reaction Mo(C6H6)2* → Mo(cyclo[CCHCHCHCHCH])(C6H6)* + H* on Mo(110) precovered with 1.7 C6H6 per nm², 1.75 nm² cell by harmonic transition-state theory on r2SCAN+rVV10//rev-vdW-DF2 (remark: the same calculation in rev-vdW-DF2 missed its lab check on clean surfaces' barriers; may be too fast, as any rise to the separated fragments isn't counted) -> log10 k_f(200 °C) in s⁻¹ 6.5, log10 k_f(300 °C) in s⁻¹ 7.7, log10 k_f(400 °C) in s⁻¹ 8.5
the reaction Rh(EtCp)(cod)* → Rh(cod)* + (EtCp)* on Rh(111), cod: 1,5-cyclooctadiene by harmonic transition-state theory on optB88-vdW//rev-vdW-DF2 (remark: the same calculation in rev-vdW-DF2 missed its lab check on barriers; the path may rise further; only an estimate, as no saddle converged) -> log10 k_f(200 °C) in s⁻¹ 5.2, log10 k_f(300 °C) in s⁻¹ 6.5, log10 k_f(400 °C) in s⁻¹ 7.4, log10 of the reverse reaction rate per site in s⁻¹ at unit coverages and 300 °C -11.8, log10 of the reactive sticking coefficient at 300 °C 0.0
Ru(OH)* + H* → Ru* + H₂O* on Ru(101̄1) by harmonic transition-state theory on r2SCAN+rVV10//rev-vdW-DF2 (remark: the same calculation in rev-vdW-DF2 missed its lab check on barriers; the saddle is only one stage's, and another may be higher; DFT didn't follow the whole path) -> 200 °C forward rate constant per site at unit coverages, log10(k/s⁻¹) -3.6, 300 °C forward rate constant per site at unit coverages, log10(k/s⁻¹) -0.8, 400 °C forward rate constant per site at unit coverages, log10(k/s⁻¹) 1.2, log10 of the reverse reaction rate per site in s⁻¹ at unit coverages and 300 °C 9.7
surface reaction CCH₂OH_ads → CH₂C_ads + OH_ads over Co(0001) by harmonic transition-state theory on RPBE//rev-vdW-DF2 -> log10 k_f(200 °C) in s⁻¹ 3.3, log10 k_f(300 °C) in s⁻¹ 4.9, log10 k_f(400 °C) in s⁻¹ 6.0, log10 of the reverse reaction rate per site in s⁻¹ at unit coverages and 300 °C 0.9
reaction SiH3Cl* → SiH2Cl* + H* on Si-terminated CoSi2(111) precovered with 5.4 SiCl per nm², 1.12 nm² cell by harmonic transition-state theory on rev-vdW-DF2 (remark: this method missed its lab check on clean surfaces' barriers; DFT didn't follow the whole path) -> log10 k_f(200 °C) in s⁻¹ 4.5, log10 k_f(300 °C) in s⁻¹ 5.6, log10 k_f(400 °C) in s⁻¹ 6.5, log10 of the reverse reaction rate per site in s⁻¹ at unit coverages and 300 °C 2.0
elementary step H₂* + F* → HF* + H* on Mo₃Si(110) with Si termination by harmonic transition-state theory on optB88-vdW//rev-vdW-DF2 (remark: the same calculation in rev-vdW-DF2 missed its lab check on barriers) -> 200 °C forward rate constant per site at unit coverages, log10(k/s⁻¹) -0.4, 300 °C forward rate constant per site at unit coverages, log10(k/s⁻¹) 2.2, 400 °C forward rate constant per site at unit coverages, log10(k/s⁻¹) 4.0, log10 of the reverse reaction rate per site in s⁻¹ at unit coverages and 300 °C 13.1
the reaction AlH(Cp)* → Al(Cp)* + H* on Al-terminated γ-TiAl(110) by harmonic transition-state theory on r2SCAN+rVV10//rev-vdW-DF2 (remark: the same calculation in rev-vdW-DF2 missed its lab check on barriers; the slab's lower magnetic state isn't used) -> log10 k_f(200 °C) in s⁻¹ 8.1, log10 k_f(300 °C) in s⁻¹ 9.1, log10 k_f(400 °C) in s⁻¹ 9.8, log10 of the reverse reaction rate per site in s⁻¹ at unit coverages and 300 °C 4.1
W(CH₃)Cl₅ + H → WCl₅ + CH₄ reaction with all species adsorbed on W(110) by harmonic transition-state theory on optB88-vdW//rev-vdW-DF2 (remark: the same calculation in rev-vdW-DF2 missed its lab check on barriers; the path may rise further; the barrier may be far too high, as the path may not begin at the reactant's lowest pose; only an estimate, as no saddle converged) -> 200 °C forward rate constant per site at unit coverages, log10(k/s⁻¹) 10.1, 300 °C forward rate constant per site at unit coverages, log10(k/s⁻¹) 10.7, 400 °C forward rate constant per site at unit coverages, log10(k/s⁻¹) 11.1, log10 of the reverse reaction rate per site in s⁻¹ at unit coverages and 300 °C -12.8